DFT results

W(110), with half a layer of O in threefold hollows (2×1), reaction MoO2Cl2 → MoO2Cl* + Cl* at a full inhibitor layer of aniline (bound by aniline → C6H6N* + ½ H2; 3.5 per nm²), 1.70 nm² cell by optB88-vdW//r²SCAN+rVV10 (remark: not checked against measurements; the top may be a constrained point on the way into the layer) => apparent barrier (transition state vs. separated reactants) 0.13 eV, transition-state energy difference between the inhibited and uninhibited surfaces (inhibited − uninhibited, each at its best site) 1.92 eV
OH-terminated amorphous HfO<sub>2</sub> (6.7 OH nm⁻²), reaction C4H11O3Si* + H* → Si(nBu)(OH)3 at a full inhibitor layer of butyltrihydroxysilane (bound by Si(nBu)(OH)3 + OH* → SiC4H11O3* + H2O; 4.2 per nm²), cell footprint 1.19 nm² by r²SCAN+rVV10 (remark: this method missed its lab check on layers' densities and losses; one patch of a glass that a learned potential made; the reference surface relaxed to a lower form) => activation barrier 0.84 eV, reaction energy before product desorption 0.27 eV, reaction energy to the separated products 2.53 eV, energy cost of desorbing the volatile by-product 2.26 eV
O-precovered Ru(0001) (θ = 0.25 ML, hcp hollows, 2×2 structure), reaction [C4H9S]* + Ru(EtCp)2 → EtCp* + [C4H9S]Ru(EtCp) (Ru(EtCp)2 = bis(ethylcyclopentadienyl)ruthenium) at a full inhibitor layer of butanethiol (bound by BuSH → C4H9S* + ½ H2; 5.7 per nm²), 10 Pa gas pressure, 1.76 nm² cell by transition-state theory on optB88-vdW//r²SCAN+rVV10 (remark: not checked against measurements; a surface atom is drawn up, over an unknown barrier; from a constrained structure, not a true saddle; with estimated vibrations) => log10 of the first-order rate constant for reaction of the adsorbed species, in s⁻¹, at 250 °C -57.7
bare Mo(110), full inhibitor layer of (dimethylamino)dimethyl(3,3,3-trifluoropropyl)silane (bound by SiMe2(C2H4CF3)(NMe2) → SiC7H15NF3* + ½ H2), 1.54 nm² cell, 2.0 molecules per nm² by rev-vdW-DF2//r²SCAN+rVV10 (remark: r2SCAN+rVV10 missed its lab check on layers' densities and losses) => mean ΔE<sub>r</sub> per molecule -1.28 eV
bare β-Mo2N(001), reaction Hf(NMe2)4 → Hf(NMe2)3* + NMe2* (Hf(NMe2)4 = tetrakis(dimethylamido)hafnium), 10 Pa gas pressure, 1.44 nm² cell by transition-state theory on optB88-vdW//r²SCAN+rVV10 (remark: r2SCAN+rVV10 missed its lab check on sticking probabilities; its electronic state is in doubt; r2SCAN+rVV10's magnetism here may be an artefact; the product can fall back, so it assumes a further step that takes 1 s; the saddle may be that of another motion; the slab has a lower form; with estimated vibrations) => log10(net TOF / s⁻¹) at 150 °C, without competing reactions -5.0, log10(net TOF / s⁻¹) at 250 °C, without competing reactions -4.1, log10(net TOF / s⁻¹) at 350 °C, without competing reactions -3.5, log10(net TOF / s⁻¹) at 450 °C, without competing reactions -3.1
a-SiO<sub>2</sub> with 4.1 F/nm², (1-ethyl-1,4-cyclohexadiene)(ethylbenzene)ruthenium adsorbed, cell footprint 1.45 nm² by r²SCAN+rVV10 (remark: crowded by its periodic images; one patch of a glass that a learned potential made; the slab has a lower form) => shortest adsorbate–surface H–F distance (H of the adsorbate, F of the surface) 2.50 Å, net Bader charge on the adsorbed molecule 0.05 e
clean Rh(111) surface, reaction [C5H14NSi]* + Ru(EtCp)2 → EtCp* + [C5H14NSi]Ru(EtCp)* (Ru(EtCp)2 = bis(ethylcyclopentadienyl)ruthenium) at a full inhibitor layer of (dimethylamino)trimethylsilane (bound by SiMe3(NMe2) → SiC5H14N* + ½ H2; 2.0 per nm²), 10 Pa gas pressure, 0.99 nm² cell by transition-state theory on r²SCAN+rVV10 (remark: not checked against measurements; crowded by its periodic images; from a constrained structure, not a true saddle; r2SCAN+rVV10's magnetism here may be an artefact; with estimated vibrations) => log₁₀ of the Arrhenius prefactor for the surface reaction starting from the adsorbed state, in s⁻¹, at 250 °C 13.0, log10 of the first-order rate constant for reaction of the adsorbed species, in s⁻¹, at 250 °C -45.1
bare W-terminated (0001) surface of WC, tetrakis(dimethylamido)hafnium adsorbed on a full inhibitor layer of aniline (bound by aniline → C6H6N* + ½ H2; 3.4 per nm²), cell footprint 0.88 nm² by transition-state theory on optB88-vdW//r²SCAN+rVV10 (remark: not checked against measurements; crowded by its periodic images; the layer has a lower form; with estimated vibrations) => Arrhenius E<sub>a</sub> for molecular desorption at 250 °C 1.11 eV, base-10 logarithm of the rate constant for desorption of the intact molecule in s⁻¹ at 150 °C 5.8, base-10 logarithm of the rate constant for desorption of the intact molecule in s⁻¹ at 250 °C 8.4, base-10 logarithm of the rate constant for desorption of the intact molecule in s⁻¹ at 350 °C 10.1
bare TiN(100) slab, reaction PC4H10O3* → C4H8 + PH2O3* at a full inhibitor layer of butylphosphonic acid (bound by BuPO3H2 → PC4H10O3* + ½ H2; 5.6 per nm²), cell footprint 1.78 nm² by rev-vdW-DF2//r²SCAN+rVV10 (remark: r2SCAN+rVV10 missed its lab check on layers' densities and losses; other bonds change too; the saddle may be that of another motion) => activation barrier 4.24 eV
clean Cu(111) surface, reaction [C8H18O3P]* + HfCl4 → Cl* + [C8H18O3P]HfCl3* at a full inhibitor layer of octylphosphonic acid (bound by OctPO3H2 → PC8H18O3* + ½ H2; 5.4 per nm²), cell footprint 1.48 nm² by rev-vdW-DF2//r²SCAN+rVV10 (remark: not checked against measurements) => reaction energy with the products still adsorbed, referenced to the separated reactants 1.39 eV
bare Pt(111), reaction MoO2Cl2 → MoO2Cl* + Cl* at a full inhibitor layer of acetic acid (bound by AcOH → C2H3O2* + ½ H2; 7.2 per nm²), less one molecule per cell,, 1.67 nm² cell, gas at 10 Pa by transition-state theory on r²SCAN+rVV10 (remark: not checked against measurements; an inhibitor lifts off the surface, over an unknown barrier; from a constrained structure, not a true saddle; includes a rearrangement of the surface; the inhibitors move aside, over an unknown barrier; the top may be a constrained point on the way into the layer; with estimated vibrations) => Arrhenius activation energy at 400 °C, relative to the adsorbed state 0.28 eV, log₁₀ of the Arrhenius prefactor for the surface reaction starting from the adsorbed state, in s⁻¹, at 400 °C 12.6, log10 of the first-order rate constant for reaction of the adsorbed species, in s⁻¹, at 400 °C 10.5, log10 of the reverse rate constant in s⁻¹ at 400 °C 10.1, lg(r<sub>f</sub> / s⁻¹) per site, reverse reaction excluded, T = 400 °C 2.7
amorphous MoO3 with 4.1 OH per nm² (a model of molybdenum's native oxide), carrying the product of Ru(PhEt)(Et-chd) → Ru(PhEt)* + Et-chd, reaction Ru(PhEt)* + H2 → RuH(PhEt·H)*, 1.46 nm² cell, gas at 10 Pa by transition-state theory on optB88-vdW//r²SCAN+rVV10 (remark: not checked against measurements; a lower path may exist; a structure isn't fully relaxed; an approximate top, which may be no true saddle; includes a rearrangement of the surface; its electronic state is in doubt; one patch of a glass that a learned potential made; the precursor's own reaction is doubtful; the product can fall back, so it assumes a further step that takes 1 s; with estimated vibrations) => log10(net TOF / s⁻¹) at 150 °C, without competing reactions -12.0, log10(net TOF / s⁻¹) at 250 °C, without competing reactions -11.7, log10(net TOF / s⁻¹) at 350 °C, without competing reactions -11.5, log10(net TOF / s⁻¹) at 450 °C, without competing reactions -11.4
clean Co(0001) surface, tetraisopropoxohafnium adsorbed, cell footprint 1.47 nm² by rev-vdW-DF2//r²SCAN+rVV10 (remark: this method missed its lab check on desorption) => ΔE<sub>ads</sub> for the molecularly adsorbed state (negative = stable) -1.96 eV
amorphous Si<sub>3</sub>N<sub>4</sub> film surface with NH<sub>2</sub> and NH site densities of 4.3 and 4.3 nm⁻², respectively, reaction N-[C6H12BO2]* + HfCl4 → N-HfCl3* + [C6H12BO2]Cl at a full inhibitor layer of pinacolborane (bound by HBpin + H* → BC6H12O2* + H2; 1.7 per nm²), less one molecule per cell,, 10 Pa gas pressure, 1.16 nm² cell by transition-state theory on HSE06-D3(BJ)//r²SCAN+rVV10 (remark: not checked against measurements; its edge-sharing tetrahedra may be unusually reactive; one patch of a glass that a learned potential made; the slab has a lower form; with estimated vibrations) => log10(net TOF / s⁻¹) at 150 °C, without competing reactions -15.7, log10(net TOF / s⁻¹) at 250 °C, without competing reactions -10.2, log10(net TOF / s⁻¹) at 350 °C, without competing reactions -6.4
bare NiSi(010) slab cut from the Pnma cell with b as its shortest edge, tetrakis(dimethylamido)hafnium adsorbed, cell footprint 1.13 nm² by transition-state theory on r²SCAN+rVV10 (remark: not checked against measurements; crowded by its periodic images; the slab has a lower form) => Arrhenius E<sub>a</sub> for molecular desorption at 250 °C 3.50 eV, log10 of the pre-exponential for desorption of the adsorbed molecule without reaction, in s⁻¹, at 250 °C 24.5, base-10 logarithm of the rate constant for desorption of the intact molecule in s⁻¹ at 150 °C -17.2, base-10 logarithm of the rate constant for desorption of the intact molecule in s⁻¹ at 250 °C -9.2, base-10 logarithm of the rate constant for desorption of the intact molecule in s⁻¹ at 350 °C -3.8, base-10 logarithm of the rate constant for desorption of the intact molecule in s⁻¹ at 450 °C 0.1
Si<sub>0.5</sub>Ge<sub>0.5</sub>(100) surface with each dimer's Si bearing OH and its Ge bearing H, on alternate sides of the dimer row, reaction Ge-H* + MoOCl4 → Ge-MoOCl3* + HCl, cell footprint 1.22 nm² by r²SCAN+rVV10 (remark: this method missed its lab check on barriers; one random arrangement of the alloy) => apparent barrier (transition state vs. separated reactants) -0.78 eV
AlN(0001), with NH2 on three in four of the top Al atoms and NH3 on the rest, carrying the product of Mo(cht)(CO)3 → Mo(cht)(CO)2* + CO, reaction Mo(cht)(CO)2* + H2 → Mo(cht)(CO)(H2)* + CO, cell footprint 1.00 nm² by r²SCAN+rVV10 (remark: the polar slab has an unscreened field) => length of the new Mo-H bond in the product 1.82 Å
(110)-oriented silicon terminated with one hydrogen per topmost surface atom, reaction MoCl5 → MoCl4* + Cl* (opening one of the surface's Si-Si bonds), cell footprint 1.25 nm² by rev-vdW-DF2//r²SCAN+rVV10 (remark: r2SCAN+rVV10 missed its lab check on barriers; a higher saddle may lie on the way; a spin crossing wasn't calculated; other bonds change too) => E<sub>a</sub> from the adsorbed state 1.32 eV, apparent barrier (transition state vs. separated reactants) 0.84 eV, maximum activation energy from any minimum along the reaction path 1.42 eV
amorphous Al2O3 with 7.2 OH per nm², bis(acetylacetonato)dioxomolybdenum adsorbed on a full inhibitor layer of acetylacetone (enol) (bound by Hacac + OH* → C5H7O2* + H2O; 3.6 per nm²), 1.11 nm² cell, gas at 10 Pa by transition-state theory on HSE06-D3(BJ)//r²SCAN+rVV10 (remark: not checked against measurements; crowded by its periodic images; one patch of a glass that a learned potential made; the slab has a lower form; with estimated vibrations) => log10 of the fractional coverage of physisorbed or chemisorbed intact molecules in equilibrium with the gas at 250 °C, not counting reactions -7.4
amorphous TiO2 with 4.1 OH per nm², carrying the product of O-H* + Mo(NtBu)2(NMe2)2 → O-Mo(NtBu)2(NMe2)* + HNMe2, reaction Mo(NtBu)2(NMe2)* + H2 → MoH(NtBu)2* + HNMe2 (with further changes of bonds), 1.46 nm² cell by r²SCAN+rVV10 (remark: one patch of a glass that a learned potential made; other bonds change too; the precursor's own reaction is doubtful) => length of the new Mo-H bond in the product 1.70 Å
rutile SnO<sub>2</sub>(110) with 4.7 nm⁻² terminal OH and 4.7 nm⁻² bridging OH, reaction O-H* + MoO2Cl2 → O-MoO2Cl* + HCl at a full inhibitor layer of (dimethylamino)trimethylsilane (bound by SiMe3(NMe2) + H* → SiC3H9* + C2H7N; 2.3 per nm²), less one molecule per cell,, 10 Pa gas pressure, 1.29 nm² cell by transition-state theory on optB88-vdW//r²SCAN+rVV10 (remark: not checked against measurements; sensitive to the slab's thickness; with estimated vibrations) => log10(net TOF / s⁻¹) at 250 °C, without competing reactions 1.4, log10(net TOF / s⁻¹) at 400 °C, without competing reactions 1.0, log10(net TOF / s⁻¹) at 550 °C, without competing reactions 0.8
bare cubic TaN(100), distorted, reaction HfCpCl3 → C5H4Cl3Hf* + H* (by C-H scission, with the H going to the surface's N; HfCpCl3 = trichloro(cyclopentadienyl)hafnium), 1.54 nm² cell, gas at 10 Pa by transition-state theory on optB88-vdW//r²SCAN+rVV10 (remark: r2SCAN+rVV10 missed its lab check on sticking probabilities; a structure isn't fully relaxed; its electronic state is in doubt; the ideal slab's distortion is peculiar to this cell; with estimated vibrations) => log10 of the first-order rate constant for reaction of the adsorbed species, in s⁻¹, at 250 °C 0.1
amorphous WO<sub>3</sub> with an OH density of 4.1 nm⁻², as a model of native W oxide, HfCl4 adsorbed on a full inhibitor layer of trimethoxy(propyl)silane (bound by Si(nPr)(OMe)3 + H* → SiC5H13O2* + CH4O; 2.0 per nm²), cell footprint 1.46 nm² by HSE06-D3(BJ)//r²SCAN+rVV10 (remark: not checked against measurements; one patch of a glass that a learned potential made) => ΔE<sub>ads</sub> for the molecularly adsorbed state (negative = stable) -0.98 eV
wurtzite CoO(0001) with 5.7 bridging OH per nm² (a model of cobalt's native oxide), reaction O-[C6H11]* + HfCl4 → O-HfCl3* + [C6H11]Cl at a full inhibitor layer of 3-hexyne (bound by hexyne + H* → C6H11*; 2.8 per nm²), 1.40 nm² cell, gas at 10 Pa by transition-state theory on optB88-vdW//r²SCAN+rVV10 (remark: not checked against measurements; from a constrained structure, not a true saddle; this method nearly closes the oxide's gap; with estimated vibrations) => log10 of the first-order rate constant for reaction of the adsorbed species, in s⁻¹, at 250 °C -16.3